crystal, case, theory, remark, result
Cl-passivated Si(100)-2×1 (one Cl on every dimer atom) after Cl-to-F exchange at an areal density of 3.4 nm⁻², "recoil ejection of SiF from the surface, 8.091 eV center-of-mass recoil of SiF along the outward normal, with its Si atom 1.93 Å below the highest atom and 3 Si-Si bonds to the substrate, cell area 1.18 nm², T = 0 K, one trajectory", r2SCAN molecular dynamics, -, potential energy gained by the system at time 9.19 fs 0.99 eV; potential energy gained by the system at time 19.33 fs 2.95 eV; potential energy gained by the system at time 31.72 fs 4.67 eV; potential energy gained by the system at time 47.55 fs 5.28 eV; potential energy gained by the system at time 66.97 fs 5.75 eV; potential energy gained by the system at time 85.9 fs 6.10 eV
bare Pt(111) slab, "one impact of a neutral 4 eV Xe atom, target at 0 K, bombarded at 45° to the normal, line of incidence 0.70 and 1.57 Å from two Pt atoms in the top surface plane, depth zero at the highest host atom, negative on the vacuum side", r2SCAN molecular dynamics, "one trajectory, not a mean", potential energy gained by the system at time 167.1 fs 1.85 eV; potential energy gained by the system at time 179.1 fs 1.60 eV; potential energy gained by the system at time 215.1 fs 1.10 eV; potential energy gained by the system at time 251.1 fs 1.03 eV; potential energy gained by the system at time 323.1 fs 0.80 eV; potential energy gained by the system at time 359.1 fs 0.57 eV